* wurtzite Zn$_{0.67}$Mg$_{0.33}$O(0001) capacitor with Re(0001) electrodes under short-circuit boundary conditions, 8 cation planes thick, ordered alloy with zigzag chains of the rarer cation, hcp Re strained to fit the film, single domain, at the interface that the polarization points toward: r²SCAN+rVV10 (remark: not checked against measurements; an interface reacted) Zn(film)–Re(electrode) contacts per unit interface area 22.0 per nm², minimum distance between Zn in the film and Re in the electrode 2.85 Å, average Zn–Re contact length (Zn in the film, Re in the electrode) 2.87 Å, Mg(film)–Re(electrode) contacts per unit interface area 3.7 per nm², minimum distance between Mg in the film and Re in the electrode 2.90 Å, average Mg–Re contact length (Mg in the film, Re in the electrode) 2.90 Å
* bare Co(0001), reaction SiH2* → SiH* + H* (further dissociation; following SiH4 → SiH3* + H* and then SiH3* → SiH2* + H*; the grafted Si is bonded to three Co of the surface), 0.84 nm² cell: r²SCAN+rVV10 d(Si–H) at the TS (bond cleaved) 2.00 Å, lower bound on the size of the imaginary frequency along the reaction coordinate at the TS 515 cm^-1
* a-GaZnO (Ga:Zn = 2:1), O atom (bonded to 2 Ga and 1 Zn; 3.02 Å from the defect) at interstitial H (charge +1; as a hydroxyl; nearest metals Ga at 2.4 Å, Ga at 2.5 Å, Zn at 2.5 Å, Ga at 2.6 Å and Ga at 3.4 Å): r2SCAN meta-GGA (remark: not checked against measurements; a learned potential made the glass; includes a lasting rearrangement of the glass; without the cell's charged background, about 0.2 eV higher per unit of positive charge; with the core hole its sign may differ) O 1s binding energy shift in the initial-state approximation, relative to the O mean in the pristine film -0.56 eV, initial-state chemical shift of the O 1s XPS binding energy from the same atom's defect-free value -0.15 eV
* amorphous Ga-Zn oxide (Ga:Zn = 1:1), O atom (bonded to 2 Ga and 1 Zn; 1.74 Å from the defect) at interstitial H (charge -1; as a hydroxyl; nearest metals Zn at 2.4 Å, Zn at 2.5 Å, Ga at 2.6 Å, Ga at 2.7 Å and Zn at 2.7 Å): LAK on r²SCAN geometries (remark: such values missed their lab check; a learned potential made the glass; metals trap two of the electrons; includes a lasting rearrangement of the glass; the sign means little, as η is near 1) nuclear quadrupole coupling constant C_Q of ¹⁷O -4.22 MHz
* monoclinic hafnium oxide, La substitutional on Hf adjacent to a W substitutional on Hf, charge -2, spin 3/2, about C1 symmetry, nucleus: Hf with 7 O at 2.03 to 2.27 Å, 3.35 Å from the atom with the most spin: r²SCAN on HSE06 geometries spin density integrated over the atom's Voronoi cell 0.014 electrons
* hydroxylated α-Al2O3(0001), with 15.3 bridging OH per nm², band of the bend of OH bonded to two Al (the highest in wavenumber of 3 such; 3 modes per cell) at the reacting site before the step O-H* + Si(nPr)Cl3 → O-Si(nPr)Cl2* + HCl, 1.4 nm² cell: DFT (PBEsol) (remark: not checked against measurements) I$_{IR}$ per cell (E ⊥ surface) 26 km/mol
* wurtzite cadmium selenide in P6$_{3}$mc, #186, Ir substitutional on Cd, at the chemical-potential limit giving the lowest formation energy, Δμ(Ir) = 0 eV, Δμ(Cd) = -0.83 eV (elemental references): r²SCAN+rVV10 with HSE06 band edges (remark: the defect may not keep this charge in a larger cell; not checked against measurements) formation energy (charge +3, Fermi level at VBM) 1.79 eV
* a-InGaZnO$_{4}$ with OH coverage of 6.9 nm⁻², C atom (bonded to 3 H and C) of intact adsorbed Pt(MeCp)Me3, adsorption density 0.86 nm⁻²: r²SCAN on r²SCAN+rVV10 geometries (remark: one small patch, and a learned potential made the glass; the surface is metastable, as it has a lower form; partly dissociated, with a bond stretched by over 18%; a bond of the surface opens) ground-state q$_{Bader}$(C) -0.01 e, Bader atomic charge q(C) in the core-hole final state, hole charge counted -1.15 e, Bader electrons gained by the adsorbate upon core-hole creation (overestimates the charge transfer) 0.14
* the reaction MoOCl4* → MoCl4* + O* on Si-terminated Mo3Si(110) precovered with 7.4 Cl per nm², 1.35 nm² cell: rev-vdW-DF2 (remark: the layer rearranges into a higher form than its reference, and a lower one may exist) stretched Mo-O bond length in the TS geometry (bond breaking) 2.77 Å, ν‡ (magnitude of the imaginary frequency, fixed slab) 168 cm^-1, net Bader charge of the adsorbate at the transition state -2.17 e, zero-point energy correction to the forward activation energy 0.01 eV
* hydroxylated wurtzite ZnO(0001), with 5.6 bridging OH per nm², surface O atom (bonded to H and Zn, and to In of the adsorbate; donating an H bond to O; 0.6 Å above the adsorbate-free surface's top heavy atom) beside the adsorbed product of the step O-H* + InMe2(dmp) → O-InMe(dmp)* + CH4 (dmp = 3-dimethylaminopropyl), coverage 0.92 per nm²: r²SCAN ΔSCF on r²SCAN+rVV10 geometries (remark: its lab check passed, but had no case like this; the slab has an unscreened polarization field; the slab's own field lowers the top's lines by roughly 0.2 eV against the substrate's; the product may have lower forms) binding energy E$_{b}$ of the oxygen 1s level with respect to the vacuum level of the surface without adsorbates (calibrated to one measured line) 534.15 eV, O 1s relative binding energy (substrate line set to zero) 0.87 eV, O 1s initial-state shift vs. the substrate line -0.09 eV
* otherwise adsorbate-free β2(2×4) GaAs(001), reaction C2H5* + H* → C2H6(g) (recombinative desorption) at a threefold atom at the trench's edge and the dimer atom that it bears (Ga-C2H5 and As-H), 2.55 nm² surface cell: r²SCAN+rVV10 (remark: the surface rearranged as it relaxed) zero-point correction to the activation barrier -0.08 eV, change in zero-point energy on reaction to the separated products 0.06 eV
* GaN(10$\bar{1}$0) with every surface Ga capped by one NH$_{2}$ and every surface N by one H, reaction NH2* + HCOOH → O2CH* + NH3 (surface group's replacement), 0.99 nm² supercell: RPBE//r²SCAN+rVV10 (remark: not checked against measurements; a barrierless path may exist; a higher saddle may lie on the way; the saddle covers only a later part of the step; the saddle covers only part of the step) reverse barrier from the adsorbed products 0.75 eV
* tungsten carbide in P$\bar{6}$m2, #187, vacancy-assisted Os migration, replacing tungsten, with a tungsten-site vacancy as its partner: RPBE on r²SCAN geometries (remark: the same calculation in r2SCAN missed its lab check) activation energy of diffusion at a fixed vacancy concentration 3.79 eV
* thermal ALD of ZrAl3 on Al-terminated D023-ZrAl3(110) from Zr(N(CH3)2)4, then Al(CH3)3, then H2, doses: 10 Pa for 2 s then 100 Pa for 10 s then 100 Pa for 10 s, with 5 s purges: a mean-field microkinetic model on RPBE//rev-vdW-DF2 (worse than guessing on published processes) (remark: this model missed its lab check; growth from the precursor alone may be false; the model has no sink for the precursor's carbon, so any that stays limits growth; saturation is unsure, as dense layers rebuild the surface; no growth of ZrAl3, with solid C favoured; that may be false, as this functional puts deposition too far uphill; the co-reactant alone keeps depositing its own metal) net growth per cycle (GPC) of Al at 300 °C 0.00 atoms/nm², net growth per cycle (GPC) of Zr at 300 °C 0.00 atoms/nm²
* a-InGaZnO (In:Ga:Zn = 1:3:6), H atom (of a hydroxyl; nearest O at 0.967 and 2.14 Å; its O has Zn at 2.01 Å (which has 5 O), Ga at 2.06 Å (6 O)) at interstitial H (charge -1; as a hydroxyl; nearest metals Zn at 2.5 Å, Ga at 2.5 Å, Zn at 2.5 Å, Ga at 2.7 Å and Zn at 3.0 Å): r2SCAN meta-GGA (remark: such values missed their lab check, which had only other elements; a learned potential made the glass; metals trap two of the electrons, and in HSE06 such forms are almost never as stable as charge +1; includes a lasting rearrangement of the glass) quadrupolar coupling C_Q(²H) 0.296 MHz, asymmetry parameter η of the electric field gradient tensor 0.06
* amorphous GaF3, reaction Ga* + 3 F* + 3 HCOOH(g) → Ga vacancy + Ga(HCOO)3(g) + 3 HF(g) at a top Ga atom (originally bonded to 5 F), 1.39 nm² cell: rev-vdW-DF2//r²SCAN+rVV10 (remark: r2SCAN+rVV10 missed its lab check on which materials etch; one site of one small amorphous model) overall energy of reaction per atom etched 1.93 eV